Calculated properties

Task: estimate the r²SCAN on HSE06 geometries result for C on O's site next to Sr on Hf's site in HfZrO4 (Pc) (polar orthorhombic phase, Hf and Zr in alternate (001) planes, charge +1, spin 1/2, on the O site with 2 Hf and 2 Zr at a mean 2.19 Å, about C1 symmetry, nucleus: Zr with 6 O at 2.03 to 2.31 Å and 1 C at 2.28 Å, 2.28 Å from the atom with the most spin) (remark: this charge is never the stable one).
Answer: ⁹¹Zr nuclear quadrupole coupling constant (NQCC) 62.7 MHz and Voronoi spin population of the atom 0.093 electrons

Task: estimate the r²SCAN on HSE06 geometries result for the Hf(Zr)-Al(Zr) associate in m-ZrO2 (charge 0, spin 1/2, about C1 symmetry, nucleus: Zr with 7 O at 2.05 to 2.32 Å, 2.32 Å from the atom with the most spin) (remark: a lower, rearranged state exists).
Answer: ⁹¹Zr nuclear quadrupole coupling constant (NQCC) -36.7 MHz and Voronoi spin population of the atom -0.012 electrons